Formula & Space group & System & Method & Calculated minimum direct energy gap [eV] \\
\hline
ordered Cd$_{0.2}$Hg$_{0.4}$Zn$_{0.4}$S & I-4m2 & - & PBEsol & 0.529 \\
ordered NaIn$_{0.5}$Ga$_{0.5}$Se$_{2}$ & I-4 & pressurized to 0.5 GPa & HSE06 & 2.616 \\
Li2PbS3 & Imm2 & on the lattice of Li2SnS3 & HSE06 & 2.075 \\
Cs$_{2}$SnClBr$_{5}$ & I4mm & - & SCAN & 2.069 \\